Simulation summary

ωB97M-V//ωB97X-D3(BJ) run on gaseous Co(MeCp)H, name: hydrido(methylcyclopentadienyl)cobalt finished: spin multiplicity of the ground state = 4
transition-state theory on rev-vdW-DF2//r²SCAN+rVV10 run on amorphous SiO₂ surface with an OH density of 4.1 nm⁻², reaction O-H* + HfCp2Cl2 → O-Hf(C5H5)2Cl* + HCl (HfCp2Cl2 = dichlorobis(cyclopentadienyl)hafnium) at a full inhibitor layer of (dimethylamino)trimethylsilane (bound by SiMe3(NMe2) + H* → SiC3H9* + C2H7N; 2.8 per nm²), 1.45 nm² slab cell, gas phase at 10 Pa (remark: not checked against measurements; a higher saddle may lie on the way; one patch of a glass that a learned potential made; the slab has a lower form; with estimated vibrations) finished: log10(k/s⁻¹) from the adsorbed state at 250 °C = -20.7